DFT results

r2SCAN meta-GGA run on Sr2Sc2B4O11 in P-1 (remark: without LO-TO splitting) finished: highest-frequency Γ mode without LO–TO splitting = 1368 cm^-1
HSE06+SOC run on ordered In0.125Ga0.875N in Cm, holes finished: thermoelectric power at 900 K and a carrier density of 1e+18 cm⁻³ = 767 μV/K, thermoelectric power at 900 K and a carrier density of 1e+19 cm⁻³ = 569 μV/K, thermoelectric power at 900 K and a carrier density of 1e+20 cm⁻³ = 372 μV/K, thermoelectric power at 900 K and a carrier density of 1e+21 cm⁻³ = 184 μV/K
r²SCAN+SOC run on CuErBaS3 in Cmcm finished: σ/τ (undoped, 900 K) = 0.0012 ×10¹⁸ per Ω m s
r²SCAN+SOC run on Zn2MgTeO6 in C2/c, holes finished: thermoelectric power at 900 K and a carrier density of 1e+18 cm⁻³ = 863 μV/K, thermoelectric power at 900 K and a carrier density of 1e+19 cm⁻³ = 665 μV/K, thermoelectric power at 900 K and a carrier density of 1e+20 cm⁻³ = 466 μV/K, thermoelectric power at 900 K and a carrier density of 1e+21 cm⁻³ = 268 μV/K